Compound & Case & Functional & Remark & Result \\
\hline
S vacancy near the interface between amorphous SiO$_2$ and monolayer MoS$_2$, SiO$_2$ on top & 1.5 Å deep in single-layer MoS$_2$ (interface 1), Mo-coordinated site, CN = 3 & HSE06+D3(BJ) & one site in one model; one charge is only metastable; this method missed its lab check & transition level above valence band of monolayer MoS2 (+1/0) -0.06 eV; transition level below conduction band of monolayer MoS2 (+1/0) 2.18 eV; transition level above valence band of amorphous SiO2 (+1/0) 2.64 eV; transition level below conduction band of amorphous SiO2 (+1/0) 4.83 eV \\
O vacancy near the interface between amorphous HfO$_2$ and monolayer MoS$_2$, HfO$_2$ on top & 3.0 Å from interface 2 in a-HfO$_2$, coordinated by 4 Hf & HISS & one site in one model; one charge is only metastable; a nearby site is lower; a lower state of another sort isn't counted; a lower structure may be missing; the same calculation in HSE06 missed its lab check & transition level above valence band of monolayer MoS2 (+2/+1) 2.84 eV \\
NH-decorated O vacancy near the interface of amorphous Al$_2$O$_3$ on a MoS$_2$ monolayer & z = 1.5 Å into amorphous Al$_2$O$_3$, with z = 0 at interface 1 & TASK & one site in one model; one charge is only metastable; the glass itself may hold the carrier; the same calculation in HSE06 missed its lab check & transition level above valence band of monolayer MoS2 (+1/0) -0.15 eV \\